* GaN (gallium nitride), Ga-site Fe (FeGa), charge 0, spin 5/2, about C3v symmetry, nucleus: N with 3 Ga at 1.94 to 1.95 Å and 1 Fe at 1.96 Å, 1.96 Å from the atom with the most spin, mean of 3 alike: HSE06 principal component of A(¹⁴N) with the smallest absolute value 3.69 MHz, ¹⁴N A-tensor eigenvalue of intermediate magnitude 3.83 MHz, largest-magnitude principal component of the nitrogen-14 hyperfine interaction 6.75 MHz, core-polarization correction to the ¹⁴N Fermi-contact hyperfine coupling -1.53 MHz
* beta-silicon nitride, C–O defect pair (C_Si–O_i), charge -1, spin 1/2, about C1 symmetry, nucleus: N with 3 Si at 1.73 to 1.75 Å, 2.75 Å from the atom with the most spin: HSE06 (remark: this charge is never the stable one) principal component of A(¹⁴N) with the smallest absolute value 1.82 MHz, ¹⁴N A-tensor eigenvalue of intermediate magnitude 1.84 MHz, largest-magnitude principal component of the nitrogen-14 hyperfine interaction 6.93 MHz, core-polarization correction to the ¹⁴N Fermi-contact hyperfine coupling -1.45 MHz